BiGaSe<sub>3</sub> (P2<sub>1</sub>/m, monoclinic)
functional: r²SCAN+rVV10
remark: with spin-orbit coupling
E<sub>compound</sub> − E<sub>competing</sub> phases: 53 meV atom⁻¹

Na<sub>3</sub>Au<sub>3</sub>Bi<sub>2</sub> (R-3m, rhombohedral)
functional: r²SCAN+rVV10
remark: with spin-orbit coupling
E<sub>compound</sub> − E<sub>competing</sub> phases: 39 meV atom⁻¹

KBi<sub>5</sub>S<sub>8</sub> (Cm, monoclinic)
functional: HSE06
remark: with spin-orbit coupling
E<sub>compound</sub> − E<sub>competing</sub> phases: 44 meV atom⁻¹

Bi<sub>4</sub>Mn<sub>3</sub>ScO<sub>12</sub> (C2, monoclinic)
functional: HSE06
remark: with spin-orbit coupling
E<sub>compound</sub> − E<sub>competing</sub> phases: 52 meV atom⁻¹

Ti<sub>2</sub>VO<sub>5</sub> (Cmcm, orthorhombic)
functional: r²SCAN+U
E<sub>compound</sub> − E<sub>competing</sub> phases: 31 meV atom⁻¹
N(E<sub>F</sub>): 0.13 per eV per atom

half-Heusler HfIrBi (F-43m)
functional: r²SCAN+rVV10
remark: with spin-orbit coupling
E<sub>compound</sub> − E<sub>competing</sub> phases: 49 meV atom⁻¹

SiTeS (C2/m)
functional: r2SCAN
remark: with spin-orbit coupling
E<sub>compound</sub> − E<sub>competing</sub> phases: 31 meV atom⁻¹

AgCdInPo<sub>3</sub> (Cm, monoclinic)
functional: r²SCAN+rVV10
remark: with spin-orbit coupling
E<sub>compound</sub> − E<sub>competing</sub> phases: 61 meV atom⁻¹